First-principles data

In the lab, ZrB2 (P6/mmm) shows a linear thermal expansion coefficient of 5.9 10⁻⁶/K (AlB2 type (C32), ceramic).
Task: estimate the r2SCAN meta-GGA result for AlB2-type ZrB2 (space group #191).
Answer: mean linear thermal expansion at 300 K 5.0 ppm/K, mean linear thermal expansion from 300 to 1000 K 6.7 ppm/K, fully quasi harmonic thermal expansion at 300 K 5.1 ppm/K, mean Gruneisen parameter at 300 K 1.37, thermal pressure at 300 K 3.6 MPa/K and zero point swelling 0.78 % of volume